First-principles data

## Pd8Sn2Bi (C2/m), +1.6% uniaxial strain along [100], other dimensions held
BEEF-vdW results
near-Fermi-level density of states (DOS, window half-width ≈ 0.4 eV): 0.449 states/eV per atom

## GaCoF6 (#148), +1.5% axial strain in the [0001] direction
PBEsol results
magnetic moment per atom: 0.50 μ_B/atom

## Ca4Bi2O (I4/mmm)
r2SCAN results
calculated smallest direct gap: 1.488 eV

## C2N2O6S2 (#15), at 4.5 GPa
rVV10 results
remark: doubtful: the cell isn't fully relaxed; without LO-TO splitting
highest phonon wavenumber at q = 0 (without LO–TO splitting): 1646 cm⁻¹

## Pt4CuZn3 (I4/mmm)
PBEsol results
calculated band-gap energy: 0.00 eV

## Pd4Ag (#166), +1% axial strain in the [11-20] direction
r2SCAN results
remark: doubtful: the average over energy may be far from the value at the Fermi level itself, and can even change the other way
near-Fermi-level density of states (DOS, window half-width ≈ 0.2 eV): 1.567 states/eV per atom

## Rh2NiCuAl4 (Amm2)
PBEsol results
Debye temperature from elastic wave velocities: 474.3 K

## Ag6Cu (#12), sheared by +1.8% between the [100] and [010] axes
GFN1-xTB (tight binding) results
strain energy E_s: 0.544 meV/atom
shear stress τ: 0.549 GPa

## HfZrMo4O16 (#5), (001) biaxial strain, ε = +0.5%
HSE06 results
threshold energy for strong absorption (10 per micrometer): 4.710 eV
reflectance at 589 nm: 14.64 %
real refractive index (589 nm): 2.239
imaginary part of the refractive index at 589 nm: 0.000
real refractive index (193 nm): 2.343
imaginary part of the refractive index at 193 nm: 1.502

## Mn2Co2Al7 (#12), (001) biaxial strain, ε = -2%
r2SCAN results
mean atomic volume: 13.2 Å^3/atom

## orthorhombic KAlO2
HSE06 results
calculated smallest direct gap: 5.869 eV

## SrCu2O3 (Pmmn)
PBEsol results
maximum distance from O to its first-shell neighbors: 1.962 Å